Calculated properties

compound & space group & case & method & remark & result \\
\hline
cubic Sc2O3 & Ia-3 & W on Sc's site & the study of a defect in HSE06 (with r2SCAN's lattice and size correction) & - & donor level below the CBM (HSE06) 1.79 eV; HSE06 defect acceptor level above the VBM 5.48 eV; depth of the deepest CTL from the closest band edge (HSE06 hybrid functional) 2.49 eV \\
PrCsSe$_2$ & R-3m & chlorine interstitial & the study of a defect in HSE06 (with r2SCAN+rVV10's lattice and size correction) & 4f levels left out & donor level below the CBM (HSE06) 1.59 eV; HSE06 defect acceptor level above the VBM 1.03 eV; depth of the deepest CTL from the closest band edge (HSE06 hybrid functional) 1.03 eV \\
Sr$_2$SBr$_2$ & P-3m1 & fluorine incorporated on the sulfur sublattice & the study of a defect in HSE06 (with r2SCAN+rVV10's lattice and size correction) & - & donor level below the CBM (HSE06) 0.93 eV; HSE06 defect acceptor level above the VBM 4.39 eV; depth of the deepest CTL from the closest band edge (HSE06 hybrid functional) 0.93 eV \\
Sn$_3$BaO$_4$ & P-62c & iron interstitial & the study of a defect in HSE06 (with r2SCAN's lattice and size correction) & - & donor level below the CBM (HSE06) 0.60 eV; HSE06 defect acceptor level above the VBM 2.37 eV; depth of the deepest CTL from the closest band edge (HSE06 hybrid functional) 0.60 eV \\
wurtzite-stannite SnHgAg$_2$S$_4$ & - & hydrogen interstitial & a hydrogen-like model (on r2SCAN+rVV10's band mass) & a hydrogen-like estimate & donor level below the CBM (HSE06) 0.01 eV; depth of the deepest CTL from the closest band edge (HSE06 hybrid functional) 0.01 eV \\
LuGG garnet & - & technetium incorporated on the lutetium sublattice & the study of a defect in HSE06 (in r2SCAN's lattice) & - & donor level below the CBM (HSE06) 2.32 eV; depth of the deepest CTL from the closest band edge (HSE06 hybrid functional) 2.32 eV \\
trimagnesium dinitride (Mg$_3$N$_2$) & Ia-3 & antimony incorporated on the magnesium sublattice & a hydrogen-like model (on r2SCAN's band mass) & a hydrogen-like estimate & donor level below the CBM (HSE06) 0.03 eV \\
WLu$_6$O$_{12}$ & R-3 & zirconium incorporated on the lutetium sublattice & the study of a defect in HSE06 (with r2SCAN's lattice and size correction) & - & donor level below the CBM (HSE06) 1.02 eV; depth of the deepest CTL from the closest band edge (HSE06 hybrid functional) 1.02 eV \\
ordered BeSnAs$_{1.5}$P$_{0.5}$ & C2 & tantalum incorporated on the tin sublattice & the study of a defect in HSE06 (with r2SCAN's lattice and size correction) & - & donor level below the CBM (HSE06) 0.96 eV; HSE06 defect acceptor level above the VBM 1.05 eV; depth of the deepest CTL from the closest band edge (HSE06 hybrid functional) 0.42 eV \\
HoKO$_2$ & R-3m & rhenium incorporated on the holmium sublattice & the study of a defect in HSE06 (with r2SCAN's lattice and size correction) & 4f levels left out & donor level below the CBM (HSE06) 1.38 eV; HSE06 defect acceptor level above the VBM 4.83 eV; depth of the deepest CTL from the closest band edge (HSE06 hybrid functional) 2.08 eV \\
ordered Bi$_2$Se$_{0.5}$S$_{2.5}$ & C2/m & hydrogen interstitial & a hydrogen-like model (on r2SCAN+rVV10's band mass) & a hydrogen-like estimate & donor level below the CBM (HSE06) 0.00 eV; depth of the deepest CTL from the closest band edge (HSE06 hybrid functional) 0.00 eV \\
vanadia (V$_2$O$_5$) & Pnma & fluorine interstitial & the study of a defect in HSE06 (with r2SCAN+rVV10's lattice and size correction) & - & donor level below the CBM (HSE06) 1.62 eV; HSE06 defect acceptor level above the VBM 2.06 eV; depth of the deepest CTL from the closest band edge (HSE06 hybrid functional) 1.62 eV \\